Calculated properties

Within r²SCAN, Ba2 Ca1 Pb1 Te4 (space group P2/m) is found to have a total (electronic + ionic) dielectric constant of 18.6.
Within LDA, rock-salt magnesium selenide (uniaxial strain ∥ [001]: +1.2%) is found to have a total (electronic + ionic) dielectric constant of 17.6.